First-principles data

According to DFT (LDA), TiAuAl in I4mm (remark: doubtful: it includes the strain energy of another functional's geometry) has a formation energy per atom of -0.48 eV per atom. According to CAM-B3LYP, Cd2Be2S3Se in Amm2 has a calculated minimum direct energy gap of 5.262 eV. According to DFT-PBEsol, Ni3Cu2Pt in C2/m has a density of states within about 0.4 eV of the Fermi energy of 1.269 states/eV per atom, a spin polarization near the Fermi level of -36.77 %, a modulus of rigidity (Hill average) of 79.38 GPa, a VRH-averaged elastic modulus E of 212.1 GPa, a maximum zone-centre phonon frequency ω_max of the modelled cell of 279.4 cm^-1 and a maximum site-projected spin moment of 0.496 μB. According to PET-MAD-S 1.6 (machine-learned potential), CaHe2HfF6 in Fm-3m has a lowest zone-center optical phonon frequency (negative if imaginary) of 16.34 cm^-1. At the DFT-PBEsol level, Sr2Fe2MnCoSi4 in C222 shows a cell volume per atom of 16.3 A^3/atom. According to DFT (r2SCAN), WRu2Pt in P4/mmm has a lattice parameter a of 3.899 angstrom, a lattice parameter c of 3.779 angstrom, a crystallographic density Dx of 16.79 g/cc and a mean nearest-neighbour distance of 2.715 angstrom. According to hybrid DFT (HSE06), Hf5Hg in P4/mmm (remark: without LO-TO splitting) has a highest optical phonon frequency at Γ of 145 cm^-1. At the DFT-PBEsol level, Ga2Al3P5 in Imm2 shows a cell volume per atom of 20.3 A^3/atom. At the DFT (r2SCAN) level, Hg2STe in I-42d shows a lowest zone-center optical phonon frequency (negative if imaginary) of 16.68 cm^-1. At the mBEEF level, V2IrC in R-3m (remark: doubtful: it includes the strain energy of another functional's geometry) shows a formation energy per atom of -0.55 eV per atom. At the AM05 level, AgCu6Si in P-6m2 shows a density of states within about 0.2 eV of the Fermi energy of 0.298 states/eV per atom. At the DFT-PBEsol level, TiTaNbAl9 in Fmm2 shows a Debye temperature from elastic constants of 599.2 K.